DFT results

crystal & symmetry & method & bulk modulus K [GPa] \\
\hline
GaLaSe2 & Pm & PBEsol & 66 \\